yttrium nickel iodide (Y6NiI10) (P-1) by r2SCAN+rVV10 => bulk over shear modulus 1.46, longitudinal sound speed 2.91 km/s, transverse sound speed 1.74 km/s, mean sound speed 1.93 km/s, Debye temperature 173 K, minimum lattice thermal conductivity 0.33 W/(m K)
Au6Zn2Ge (C2/m) by r2SCAN => mean Bader basin volume (Au) 19.3 Å³, mean Bader basin volume (Zn) 11.7 Å³, mean Bader basin volume (Ge) 14.6 Å³
thallium copper plutonium selenide (TlCuPu2Se4) (Cmcm) by r2SCAN+rVV10 => distance to the next valence band of its spin 0.00 eV
CeGdCu2O2Se2 (P4mm) by r2SCAN => energy above hull 27 meV/atom, cohesive energy 5.47 eV/atom, density 7.42 g/cm³
CsNaTcO4 (I-4) by r2SCAN+rVV10 shifted to the HSE06 gap => refractive index at 589 nm (across c) 1.92, refractive index at 589 nm (along c) 2.02
intermetallic Mn2PdPt5 (Pbam) by r2SCAN => states at the Fermi level per eV per atom of its element (Mn 3d) 0.22, states at the Fermi level per eV per atom of its element (Pd 4d) 0.73, states at the Fermi level per eV per atom of its element (Pt 5d) 0.80
Cu2TiV3(PO4)6 (P1) by HSE06 => sizes of the largest moments within atomic spheres (V) 1.35 μB, sizes of the largest moments within atomic spheres (Cu) 0.67 μB
strontium rhodium fluoride (SrRhF6) (R-3) by r2SCAN => bulk over shear modulus 1.86, longitudinal sound speed 4.26 km/s, transverse sound speed 2.39 km/s, mean sound speed 2.66 km/s, Debye temperature 339 K, minimum lattice thermal conductivity 0.92 W/(m K)
actinium rhodium oxide (AcRh2O6) (P-31m) by r2SCAN => net moment 0.00 μB per atom
gold tin telluride (AuSnTe3) (P-1) by r2SCAN+rVV10 => states at the Fermi level 0.19 per eV per atom
intermetallic Y2Cu7Al12 (P-3) by r2SCAN => width of hyperbolic range 0.00 eV, mean interband ε2 from 800 to 2500 nm 51
YScCTe (P-6m2) by r2SCAN => unscreened plasma energy of free electrons 1.99 eV, least unscreened plasma energy over polarisations 1.01 eV, lowest plasmon 0.63 eV, width of clear window above plasmon 0.00 eV, sunlight absorbed by an opaque piece 63 %, daylight through a 10 nm film 36 %
intermetallic Yb2Ag7 (Cmcm) by r2SCAN => energy of formation -0.23 eV per atom
Cs2Se2S (Cmc2_1) by r2SCAN+rVV10 => calculated least direct gap 1.37 eV
sodium bismuth chromium selenide (Na2BiCrSe4) (P2/m) by r2SCAN => field gradient Vzz (Bi) 3.11 ×10²¹ V/m², field gradient's asymmetry (Bi) 0.04, quadrupole coupling size (Bi) 31.8 MHz, highest NQR line (Bi) 5.30 MHz, field gradient Vzz (Cr) -0.77 ×10²¹ V/m², field gradient's asymmetry (Cr) 0.95
CsLiTeI6 (P312) by r2SCAN+rVV10 => energy above hull 88 meV/atom, cohesive energy 2.25 eV/atom, density 4.03 g/cm³, formation energy with spin-orbit coupling -0.729 eV/atom
intermetallic HoTi2Ga4 (I4/mmm) by r2SCAN (remark: 4f moments left out) => log moment slope with log volume 1.22, hydrostatic bulk modulus 103 GPa
BaZn2In2 (I4/mmm) by r2SCAN => states at the Fermi level per eV per atom of its element (Ba 5d) 0.57, states at the Fermi level per eV per atom of its element (Zn 3d) 0.009, states at the Fermi level per eV per atom of its element (In 5s) 0.044, states at the Fermi level per eV per atom of its element (In 5p) 0.52
rubidium silver neptunium sulfide (Rb2AgNp3S8) (P1) by r2SCAN+rVV10 => nearest neighbours (Ag–S) 2.58 Å, nearest neighbours (Np–S) 2.59 Å, nearest neighbours (Rb–S) 3.25 Å
yttrium rhodium iridium boride (Y2Rh3Ir2B4) (Fmmm) by r2SCAN => bulk modulus 209 GPa
Na2PbPaCl8 (P2/m) by HSE06 => calculated band gap 3.38 eV
intermetallic PdAuBi (Cmcm) by HSE06 => calculated band gap 0.00 eV
2H-copper indium oxide (P6_3/mmc) by r2SCAN shifted to the HSE06 gap => refractive index at 589 nm (across c) 2.21, refractive index at 589 nm (along c) 2.01
Tl2AgICl6 (C2/m) by r2SCAN+rVV10 => energy of formation -0.74 eV per atom